DFT results

Compound, Symmetry, Theory, Result
bismuth indate, R3c, "r2SCAN, averaged at 300 K", mean hole mass 2.85 mₑ
Cd2SiS4, I-42m, DD-r2SCANH with spin-orbit coupling, excess of the least direct gap over the band gap by DD-r2SCANH 0.40 eV
KCs2AsCl6, Fm-3m, DFT-HSE06, calculated band gap 4.3 eV
ordered Zr1.5Ti0.5GeO6, C2, DFT-r2SCAN, formation energy -3.0 eV per atom